Calculated properties

| crystal | symmetry | case | method | remark | result |
|---|---|---|---|---|---|
| Si(100)-(2×1), with one Br on each dimer atom | - | - | HSE06//r2SCAN+rVV10 | a thin slab's edges, which may be those of its other face | valence band edge energy on the absolute vacuum scale -6.20 eV; vacuum-aligned conduction band minimum -4.54 eV |
| iridium | Fm-3m, No. 225 | substitutional Ti-Ti pair on Ir sites, supercell, N_sites = 108 | RPBE on rescaled r2SCAN geometries | the same calculation in r2SCAN missed its lab check on indium's pairs in Cu and Ag; the interaction reaches far, so further shells and periodic images may matter | binding energy E_b in the most energetically favorable arrangement identified (positive values indicate attraction) -0.065 eV |
| amorphous In-Ga-Zn-O (In:Ga:Zn = 1:3:6) | - | Zn atom (bonded to 4 O; 3.08 Å from the defect) at interstitial H (charge +1; as a hydroxyl; nearest metals Zn at 2.5 Å, Zn at 2.5 Å, In at 2.7 Å, Ga at 2.9 Å and Zn at 3.0 Å) | r2SCAN meta-GGA | such values missed their lab check; a learned potential made the glass; the structure isn't a minimum in HSE06 | ⁶⁷Zn quadrupolar coupling constant C_Q 34.0 MHz; η_Q 0.60 |
| CF adsorbate on a hydroxylated monoclinic ZrO2(-111) surface with a bridging OH coverage of 4.5 per nm² | - | coverage 0.75 per nm², reacted: split into CO (with O from the surface, on Zr) and F (on Zr), 1 C-F bond opened | HSE06-D3//r2SCAN+rVV10 | not checked against measurements; other products may be lower | reactive chemisorption energy, gas-phase reference (negative = exothermic) -3.68 eV |
| zircon (ZrSiO4) | - | Zr vacancy defect, charge +1, spin 1/2, about C1 symmetry, nucleus: Zr with 8 O at 2.00 to 2.38 Å, 2.38 Å from the atom with the most spin | HSE06 hybrid DFT | the state is in doubt; the isotropic part is numerically unsure by about 3 MHz; the isotropic part lacks core polarization | isotropic ⁹¹Zr HFCC 7.25 MHz |
| α-quartz GeO2 | P3121 | Ru on Ge's site | r2SCAN with HSE06 band edges | - | ZPL for capture of a valence-band hole (initial charge state 0) 2.97 eV; structural relaxation energy after a defect of charge 0 captures a hole 0.91 eV; mean energy of the phonons coupled to hole capture by a centre of charge 0 76 meV; lower-bound estimate of the Huang–Rhys parameter S for hole trapping in charge state 0 12.1; classical nonradiative hole-trapping barrier (defect charge 0 before capture) 1.16 eV; PL FWHM (300 K, hole capture, initial charge 0) 0.65 eV |
| the aqueous cleavage of the Si-Cl bond of Si(OSiH3)3-Cl (a cluster model of SiO2 with leftover Cl) by acid hydrolysis with H3O⁺ | - | 3 further explicit waters, etchant at 1 mol/L, associative path | PBE0-D3(BJ)/SMD//B3LYP-D4 | this method missed its lab check; probably too high, as the hydronium must stay beside the bond | relative Gibbs energy of the pre-reactive complex (25 °C, separated reactants as zero) 40.2 kJ mol⁻¹; relative Gibbs energy of TS1 (Si-O formation, 25 °C, separated reactants taken as zero) 82.5 kJ mol⁻¹; ΔG(INT) vs. separated reactants (adduct, 25 °C) 76.5 kJ mol⁻¹; ΔG(separated reactants → TS2) for Si–Cl bond cleavage with transfer of hydrogen at 25 °C 82.0 kJ mol⁻¹; relative free energy of the product complex (PC) at 25 °C, with the sum of the isolated reactants set to zero 38.2 kJ mol⁻¹ |
| Ru (0001), bare | - | HfCl4 adsorbed on a full inhibitor layer of 1-hexyne (bound by BuCCH → C6H9* + ½ H2; 6.3 per nm²), 1.57 nm² surface unit cell | r2SCAN+rVV10 | - | minimum Hf(molecule)–H(inhibitor) distance 2.75 Å; vertical position of the precursor's Hf atom relative to the topmost non-hydrogen atom of the unperturbed layer, positive above 3.4 Å; Bader net charge of the adsorbate 0.00 e |
| B-doped monoclinic Hf0.5Zr0.5O2 (P21/c) with B on 12.5% of cation sites and charge-compensating vacancies on 3.12% of O sites | - | cell and ions relaxed to zero stress, single Hf14Zr14B4O62 SQS cell | HSE06 on r2SCAN+rVV10 geometries | not checked against measurements | ΔE_HOMO relative to the polar Pca2_1 phase, aligned at the anions -0.21 eV; conduction-band-minimum shift from the polar Pca21 phase's value, anion-aligned 0.00 eV |
| amorphous SiO2 with 4.1 F per nm², with adsorbed NH3 | - | non-dissociative adsorption, θ = 0.69 nm⁻² | HSE06-D3//r2SCAN+rVV10 | not checked against measurements; one small patch, and a learned potential made the glass; the surface is metastable, as it has a lower form | binding energy to the surface (negative if bound) -0.58 eV |
| protolytic elimination of H2 from SiHCl3 + (CH3)3CNH2 to form SiCl3NHC(CH3)3 in the gas phase | - | - | transition-state theory with Eckart tunneling on PBE0-D3(BJ)//ωB97X-D3(BJ) | the same calculation in ωB97M-V missed its lab check on rates | log10 k_HPL at 100 °C (k in cm³/molecule/s) -32.3; log10 k_HPL at 200 °C (k in cm³/molecule/s) -28.9; log10 k_HPL at 300 °C (k in cm³/molecule/s) -26.6; log10 k_HPL at 400 °C (k in cm³/molecule/s) -25.0 |
| adsorbed Al atom on the mixed Al–Li termination of L1_2-ordered Al3Li(110) | - | surface atoms displaced to the lowest-energy structure found in the as-cut cell | r2SCAN meta-GGA | not checked against measurements; its lowest form is Al on Li's site plus Li adatom; this form of the face wouldn't be stable in equilibrium | effective formation energy E_f,eff at T = 300 °C, referenced to the stoichiometric bulk 0.49 eV |
| aqueous cleavage of the Si-O bond of Si(OPO(OH)2)(OSiH3)2-OSiH3 (a cluster model of SiO2) by water | - | 3 additional explicit water molecules, pure water, associative mechanism | r2SCAN-D4/SMD//B3LYP-D4 | this method missed its lab check; in ωB97M-V/SMD it lies below a neighboring minimum, so is no barrier from that side | free energy of the H-transfer transition state TS3 relative to the isolated reactants at 25 °C 24.6 kJ mol⁻¹ |
| amorphous In-Ga-Zn-O (In:Ga:Zn = 2:1:1) | - | O atom (neighbours In at 2.05 Å (which has 4 O), Zn at 2.10 Å (5 O), In at 2.24 Å (6 O), In at 2.29 Å (6 O)), pristine structure from quench run 3, 1 eV line broadening, absolute energy scale set by the measured peak of ZnO | r2SCAN with half a core hole | not checked against measurements; a learned potential made the glass | O K-edge XANES peak height (absolute cross section, peak 1 of 3) 1.11 Mb; maximum cross-section σ_max of O K-edge absorption peak 2 of 3 0.82 Mb; σ_abs at the 3rd of 3 O K-edge peaks 0.85 Mb |
| amorphous gallium-zinc oxide (1:1 Ga:Zn) | - | Zn atom (bonded to 4 O; 3.76 Å from the defect) at interstitial H (charge +1; as a hydroxyl; nearest metals Zn at 2.3 Å, Zn at 2.4 Å, Zn at 2.5 Å, Zn at 2.8 Å and Zn at 3.2 Å) | HSE06 on r2SCAN geometries | such values missed their lab check; a learned potential made the glass; the sign means little, as η is near 1 | ⁶⁷Zn quadrupolar coupling constant C_Q -13.3 MHz |
| Si(ads) as an atomic adsorbate on Al-terminated Al3Ta(110) | - | - | rev-vdW-DF2 | - | shortest interfacial Si–Al bond, adsorbate Si to surface Al 2.46 Å |
| gas-phase dissociation AlH2(NMe2)⁺ → AlH(NMe2)⁺ + H | - | - | ωB97M-V//ωB97X-D3(BJ) | not checked against measurements | E_diss at 0 K 2.15 eV |
| (OH + H)/Ge(100)-(2×1) with one pair on every dimer and all pairs oriented alike along the row | - | band of the Ge-O stretch of OH bonded to Ge (2 modes per cell) at the reacting site before the step O-H* + Hf(NMe2)4 → O-Hf(NMe2)3* + HNMe2, 1.3 nm² supercell | DFT (PBEsol) | not checked against measurements | integrated IR absorption intensity per cell, polarised along the surface normal 48 km/mol |
| GeO2 etching by aqueous HF2⁻ plus NH4⁺ (cluster Ge(OH)3-OGe(OH)3, Ge-O bond broken) | - | extra explicit H2O: 3, etchant: 1 mol/L, preassociated, mechanism: associative | LC-ωPBE-D3(BJ)/SMD//B3LYP-D4 | this method missed its lab check; the change with temperature is unreliable | per-bond log10 TST rate (rate in s⁻¹) for 1 M preassociated etchant at T = 80 °C 7.0 |
| gas-phase reaction SiH2Cl2 → SiHCl + HCl | - | - | RPBE//PBE0-D3(BJ) | not checked against measurements | 298 K enthalpy of reaction 249.6 kJ mol⁻¹ |
| host In-O bond close to the interface of an amorphous HfO2 film on amorphous In3GaZn2O8 | - | 2.3 Å into the amorphous In3GaZn2O8 from interface 1, total charge 0, reaction: In-O + H2 → In-H + H-O | HSE06 hybrid DFT | one path at one site in one model; the bonds that change differ from those named; not checked against measurements | forward reaction barrier 1.05 eV; backward barrier 0.39 eV; energy change of the reaction (products minus reactants) 0.66 eV |
| W native oxide, modeled as a-WO3 with 4.1 OH/nm² | - | reaction O-H* + MoCl5 → O-MoCl4* + HCl at a full inhibitor layer of butylphosphonic acid (bound by BuPO3H2 + OH* → PC4H10O3* + H2O; 1.4 per nm²), supercell area 1.46 nm², p_gas = 10 Pa | transition-state theory on HSE06-D3(BJ)//r2SCAN+rVV10 | not checked against measurements; from a constrained structure, not a true saddle; one patch of a glass that a learned potential made; the products lie above the transition state; the separated products may be too high; with estimated vibrations | log10 of the net turnover frequency in s⁻¹ at 250 °C, neglecting competing reactions -2.9; log10 of the net turnover frequency in s⁻¹ at 400 °C, neglecting competing reactions -2.0; log10 of the net turnover frequency in s⁻¹ at 550 °C, neglecting competing reactions -1.6 |
| Y3Ge5 | Fdd2 | r2SCAN structure, axes a < c < b | HSE06 + Boltzmann transport with a constant mean free path | the same calculation in r2SCAN missed its lab check; a component's sign depends on the scattering that is assumed; so anisotropic that a polycrystal's value can lie far from the mean | normal Hall coefficient at 295 K (low field along a, negative for n-type conduction) 7.18 ×10⁻¹⁰ m³/C; ordinary R_H at 295 K (H ∥ b, low-field limit, negative if electron-like) 11.2 ×10⁻¹⁰ m³/C; ordinary part of the weak-field Hall coefficient at 295 K for H//c (R_H < 0 if electron-like) 1.60 ×10⁻¹⁰ m³/C; orientation-averaged normal Hall coefficient at 295 K (low field, negative for n-type conduction) 6.67 ×10⁻¹⁰ m³/C |
| Sc in place of one Si atom in the top plane of the Ni/Si-terminated NiSi(111) surface | - | axes b < a < c | RPBE on rescaled rev-vdW-DF2 geometries | the same calculation in rev-vdW-DF2 missed its lab check on pure metals | substitution energy E_sub (Sc on the Si site, elemental solid reference states) -0.88 eV; solute segregation energy (zero at the corresponding site 4.9 Å deep, negative where this site is more stable) -0.98 eV |